Task: estimate the PBE+D3(BJ) result for a two-dimensional (2D) nanosheet of PbSnO2 (lead tin oxide) (P4/nmm, tetragonal) (2 layers).
Answer: CBM depth below vacuum 3.58 eV